First-principles data

r2SCAN meta-GGA predicts that MgTiRuIr (F-43m) (+1% biaxial strain in the (111) plane) has a volume of 15 Å³ per atom.